{"compound": "Al2W", "space_group": "No. 65", "method": "optB88-vdW", "electronic density of states near the Fermi level (within about 0.2 eV) [states/eV per atom]": 0.566}
{"compound": "As2Ti", "space_group": "No. 58", "system": "(010) surface, 3.3 Å slab", "method": "PBEsol", "γ_surf [J m⁻²]": 1.03}
{"compound": "LaOPZn", "space_group": "No. 129", "system": "neutral oxygen vacancy, 32-atom supercell, -2.4% in-plane biaxial strain, (001)-oriented in the ordered crystal's frame, pure-element reservoirs", "method": "MACE-MPA-0+D3(BJ) (machine-learned potential)", "formation energy [eV]": 5.77}
{"compound": "HfSi8TaTi4Zr2", "space_group": "No. 8", "method": "revTPSS", "electronic density of states near the Fermi level (within about 0.4 eV) [states/eV per atom]": 0.361}
{"compound": "Ge5P8Si", "space_group": "No. 6", "method": "PET-OMAD-S (machine-learned potential)", "average volume per atom [Å³/atom]": 22.5}
{"compound": "CoFe", "space_group": "No. 74", "system": "(001) surface, 4.0 Å slab", "method": "PBE", "magnetic moment [μ_B/atom]": 2.32}
{"compound": "GaN2Sc", "space_group": "No. 227", "system": "(001) surface, 8.7 Å slab", "method": "PBEsol", "calculated lowest direct band-gap energy E_dir [eV]": 1.660}
{"compound": "HfN8Si3Zr2", "space_group": "No. 6", "method": "PBEsol", "average volume per atom [Å³/atom]": 13.1}